formula, space group, theory, result
Ba3Sc2O5Se, P4/mmm, DFT (r2SCAN), "electrons per atom (filled shells, Ba 5p) 5.9; band centre from the valence band top (filled shells, Ba 5p) -11.74 eV; electrons per atom (filled shells, Sc 3d) 1.3; band centre from the valence band top (filled shells, Sc 3d) -3.04 eV; electrons per atom (filled shells, O 2p) 5.1; band centre from the valence band top (filled shells, O 2p) -2.55 eV"
C2 Sc9 Sn3, "P-3m1, No. 164", DFT (r2SCAN), "electrons per atom (filled shells, C 2p) 3.5; band centre from the Fermi level (filled shells, C 2p) -3.03 eV"
Dy5(BO3)2F9, C2/c, DFT (r2SCAN), "electrons per atom (filled shells, F 2p) 5.6; band centre from the valence band top (filled shells, F 2p) -3.03 eV"
Ge2 Ir3 Mg2, "R-3m, No. 166", DFT (r2SCAN), "electrons per atom (filled shells, Ir 5d) 8.3; band centre from the Fermi level (filled shells, Ir 5d) -2.88 eV; electrons per atom (filled shells, Ge 4s) 1.5; band centre from the Fermi level (filled shells, Ge 4s) -9.68 eV; electrons per atom (filled shells, Ge 4p) 3.0; band centre from the Fermi level (filled shells, Ge 4p) -4.42 eV"
K1 Mo1 O6 Ta1, "P3, No. 143", DFT (r2SCAN), "electrons per atom (filled shells, O 2p) 4.8; band centre from the valence band top (filled shells, O 2p) -1.80 eV"
Br5 Cd1 Cs2 Cu1, "Cmc21, No. 36", r²SCAN+rVV10, "electrons per atom (filled shells, Cs 5p) 6.0; band centre from the valence band top (filled shells, Cs 5p) -8.43 eV; electrons per atom (filled shells, Cu 3d) 9.9; band centre from the valence band top (filled shells, Cu 3d) -0.64 eV; electrons per atom (filled shells, Cd 4d) 10; band centre from the valence band top (filled shells, Cd 4d) -9.01 eV"
C9H4N2O4Pb, "P21/c, No. 14", r²SCAN+rVV10, "electrons per atom (filled shells, O 2p) 4.7; band centre from the valence band top (filled shells, O 2p) -3.33 eV; electrons per atom (filled shells, N 2p) 3.7; band centre from the valence band top (filled shells, N 2p) -5.47 eV; electrons per atom (filled shells, H 1s) 0.7; band centre from the valence band top (filled shells, H 1s) -6.95 eV"
Al8 Au5 La2 Si2, "Cmmm, No. 65", DFT (r2SCAN), "electrons per atom (filled shells, La 5d) 2.3; band centre from the Fermi level (filled shells, La 5d) -2.42 eV; electrons per atom (filled shells, La 4f) 0.2; band centre from the Fermi level (filled shells, La 4f) -1.93 eV; electrons per atom (filled shells, Au 5d) 9.5; band centre from the Fermi level (filled shells, Au 5d) -6.01 eV"
B2 Ge1 V5, "I4/mcm, No. 140", DFT (r2SCAN), "electrons per atom (filled shells, V 3d) 3.9; band centre from the Fermi level (filled shells, V 3d) -1.78 eV; electrons per atom (filled shells, Ge 4s) 1.3; band centre from the Fermi level (filled shells, Ge 4s) -9.59 eV; electrons per atom (filled shells, Ge 4p) 3.2; band centre from the Fermi level (filled shells, Ge 4p) -3.42 eV"
As2 Ni7 Sb2 Ti1, "I4/mmm, No. 139", DFT (r2SCAN), "electrons per atom (filled shells, Sb 5p) 3.3; band centre from the Fermi level (filled shells, Sb 5p) -3.80 eV; electrons per atom (filled shells, As 4s) 1.7; band centre from the Fermi level (filled shells, As 4s) -11.61 eV; electrons per atom (filled shells, As 4p) 3.7; band centre from the Fermi level (filled shells, As 4p) -3.96 eV"
Cu1 K2 Se4 V1, "Fddd, No. 70", r²SCAN+rVV10, "electrons per atom (filled shells, Se 4p) 4.7; band centre from the valence band top (filled shells, Se 4p) -2.40 eV"
Ti5Al2Sn, I4/mcm, DFT (r2SCAN), "electrons per atom (filled shells, Sn 5p) 3.2; band centre from the Fermi level (filled shells, Sn 5p) -2.96 eV"
As1 Se1 Zr1, "P4/nmm, No. 129", DFT (r2SCAN), "electrons per atom (filled shells, Zr 4d) 2.9; electrons per atom (filled shells, As 4s) 1.6; band centre from the Fermi level (filled shells, As 4s) -11.81 eV; electrons per atom (filled shells, As 4p) 3.4; band centre from the Fermi level (filled shells, As 4p) -4.53 eV; electrons per atom (filled shells, Se 4p) 4.6"
Ce2 F4 Se1, "R-3m, No. 166", r²SCAN+U, "electrons per atom (filled shells, Ce 5d) 1.1; band centre from the valence band top (filled shells, Ce 5d) -4.86 eV; electrons per atom (filled shells, Ce 4f) 1.2; band centre from the valence band top (filled shells, Ce 4f) -0.16 eV; electrons per atom (filled shells, Se 4p) 4.7; band centre from the valence band top (filled shells, Se 4p) -1.61 eV"
Ag1 F2 Li1, "C2/m, No. 12", DFT (r2SCAN), "electrons per atom (filled shells, Ag 4d) 9.8; band centre from the valence band top (filled shells, Ag 4d) -2.35 eV; electrons per atom (filled shells, F 2p) 5.7; band centre from the valence band top (filled shells, F 2p) -3.30 eV"
Ir1 Pt1 Sc1 Sn1, "F-43m, No. 216", DFT (r2SCAN), "electrons per atom (filled shells, Sn 5s) 1.3; band centre from the Fermi level (filled shells, Sn 5s) -8.94 eV; electrons per atom (filled shells, Sn 5p) 2.8; band centre from the Fermi level (filled shells, Sn 5p) -4.65 eV"